Computed values

| Crystal | Symmetry | Functional | Result |
|---|---|---|---|
| Sr6Ir(CN2)2N3 | P21212 | hybrid DFT (HSE06) | largest absolute integrated magnetization in any Ir atomic sphere 0.76 Bohr magnetons; largest absolute integrated magnetization in any N atomic sphere 0.27 Bohr magnetons |
| MnTiB | P-62m | DFT (r2SCAN) | shear modulus μ 161 GPa; Young modulus 378 GPa; transverse contraction ratio 0.18; crystal density 5.80 g cm⁻³; B 193 GPa; universal anisotropy index (5G_V/G_R + K_V/K_R − 6) 0.14 |
| WRb2Br4F2 | C2/m | r²SCAN+U+rVV10 | hole effective mass at 3° from the a* axis 2.8 mₑ; effective hole mass parallel to b 7.4 mₑ; hole effective mass at 3° from the c axis 14 mₑ |
| Ba3AuSn3 | C2/m | DFT (r2SCAN) | mean Ba Bader volume 31.1 Å^3; mean Au Bader volume 34.1 Å^3; mean Sn Bader volume 41.9 Å^3 |
| Hf2NbB6 | P6/mmm | DFT (r2SCAN) | plasma frequency ω_p 6.79 eV; rms band velocity at the Fermi level 9.31 ×10⁵ m/s; product of resistivity and mean free path 10.2 ×10⁻¹⁶ Ω m²; smallest principal plasma frequency 6.68 eV; Drude plasma energy (maximum over directions) 6.84 eV; best-axis ρλ 10.1 ×10⁻¹⁶ Ω m² |
| Sn3Au2La | C2/m | DFT (r2SCAN) | La-5d N(E_F) per eV per La atom 0.41; La-4f N(E_F) per eV per La atom 0.091; Au-5d N(E_F) per eV per Au atom 0.074; Sn-5s N(E_F) per eV per Sn atom 0.041; Sn-5p N(E_F) per eV per Sn atom 0.28 |
| As2S3 | R-3m | r²SCAN+rVV10 | closest As–S contact distance 2.48 angstrom |
| ZnRu5Ti4 | P4/mmm | DFT (r2SCAN) | mean Ti Bader volume 9.0 Å^3; mean Ru Bader volume 18.9 Å^3; mean Zn Bader volume 11.4 Å^3 |
| C28H26Cu2N6S4 | P-1 | r²SCAN+rVV10 | bulk modulus B_0 16 GPa |
| Co2MnLa | R-3m | DFT (r2SCAN) | crystal density 6.57 g cm⁻³ |
| Al2Zn9Y3 | Immm | DFT (r2SCAN) | shear modulus μ 53.0 GPa; Young modulus 132 GPa; transverse contraction ratio 0.24; crystal density 6.09 g cm⁻³; B 83.9 GPa; universal anisotropy index (5G_V/G_R + K_V/K_R − 6) 0.98 |
| Zr3Pt12Ga | P4/mmm | DFT (r2SCAN) | free-carrier plasma energy without interband screening 2.51 eV; minimum Drude plasma frequency over polarization directions 2.29 eV; lowest plasmon energy 13.05 eV; solar absorptance α_s (opaque) 43 %; VLT (10 nm film) 13 %; width of the hyperbolic frequency range 0.00 eV |
| Rh14NiMn | P4/mmm | DFT (r2SCAN) | magnitude of the Ni quadrupole coupling constant 2.64 MHz; highest pure quadrupole resonance frequency of nickel 1.32 MHz |
| InAuPdNi | F-43m | DFT (r2SCAN) | calculated E_g^SOC 0.00 eV |
| CrAl2Ac3O9 | P-3m1 | r²SCAN+U | energy offset ΔE to the next same-spin valence band 0.02 eV |
| Ti3AgSr4O12 | Im-3m | DFT (r2SCAN) | E_f -2.9 eV/atom |